Simulation summary

When V_O+2H near the interface of a-SiO2 on a-InGaZnO4 (model 2) (distance from interface 1 into the amorphous InGaZnO4: 2.3 Å) is calculated with HSE06 (remark: one site in one model; shallow levels aren't counted; the passivant doesn't stay bonded at the defect; the defect moves or rebonds away from this site; its depth differs with its charge), the only stable charge state within the gap of amorphous InGaZnO4 is 4 e.